Calculated properties

formula  space group  experiment  theory  E_B of the lowest-lying direct exciton [eV]  first bright exciton energy E_X [eV]  n_BSE(589 nm)
Xe  Fm-3m  Xe (fcc, Fm-3m): exciton binding energy 1.02 eV (Wannier series Rydberg, fitted for n >= 2); Xe (solid, Fm-3m): refractive index 1.49 (at 488 nm, 60 K)  HSE06+BSE  1.573  5.810  1.599
Cs2NaScCl6 double perovskite  Fm-3m  -  HSE06+BSE  1.859  4.159  1.840